DFT results

Within DFT-PBEsol, Sr2Zn6Ga3 [P-62m] is found to have a calculated Eg of 0.00 eV.
Within DFT (r2SCAN), a neutral K vacancy defect in KTe₃O₆F [R3̄] (44-atom cell) (remark: doubtful: the moment doesn't fit the electron count, so bands are partly filled on this k-mesh) is found to have a total magnetic moment per cell of 0.557 μ_B and a maximum local spin moment of 0.018 μ_B.
Rh₂Pt [I4/mmm] was studied in MACE-MPA-0 (machine-learned potential), where its c44 equals 146.9 GPa, its Poisson's ratio (Voigt–Reuss–Hill average) equals 0.311, its vL (polycrystal) equals 5.308 km/s, its polycrystalline shear wave velocity equals 2.780 km/s and its Debye temperature derived from elastic moduli equals 378.8 K.
Ti₈CoIr₇Rh₈ [P2] was studied in DFT-PBEsol, where its formation energy per atom equals -0.68 eV/atom.
Within hybrid DFT (HSE06), BaAu₃Tl₃ [Pmmn] is found to have a formation energy per atom of -0.34 eV/atom.
Within AM05, a neutral Nb vacancy defect in NbTi₂Si₃C₆ [P3m1] (48-atom cell) is found to have an electronic density of states near the Fermi level (within about 0.4 eV) of 0.167 states/eV per atom.
Within r2SCAN+SOC, a neutral Zr vacancy defect in Zr₄Bi₃ [I4̄3d] (28-atom cell, Zr-rich) (remark: doubtful: it includes the strain energy of another functional's geometry) is found to have a formation energy E_f of 0.51 eV.
Within PET-OMAD-S (machine-learned potential), Hf₄SbAsP₂ [P6̄m2] is found to have a mean atomic volume of 19.2 Å3/atom.
Within DFT-PBEsol, the Ga₂Si₂O₇(110) surface [C2/m] (14.5 Å film) is found to have a valence band maximum below the vacuum level of 7.85 eV.
HfNb₂Sn [P2₁/m] was studied in DFT-PBEsol, where its B0 equals 148 GPa.
Within DFT (r2SCAN), Ag₂In [P6̄2m] is found to have a lattice constant a of 8.121 Å and a c lattice constant of 2.997 Å.
Within DD-r2SCANH, Ge substituting for Zn in rock-salt ZnO [Fm-3m] (1 in 16) is found to have a calculated highest occupied to lowest unoccupied eigenvalue gap of 1.583 eV.
Co₈Cu [I4/mmm] was studied in MEAM (force field), where its mean atomic volume equals 11.2 Å3/atom.
Within hybrid DFT (HSE06), Mg5Ga4Al4 [P-1] is found to have an electronic density of states near the Fermi level (within about 0.4 eV) of 0.325 states/eV per atom.
the YCu₄(001) surface [I4/mmm] (4.4 Å film) was studied in hybrid DFT (HSE06), where its electron work function equals 3.15 eV.
Within TASK, the MgS(100) surface [P4₂/mnm] (10.2 Å film) is found to have an electron affinity of 1.38 eV.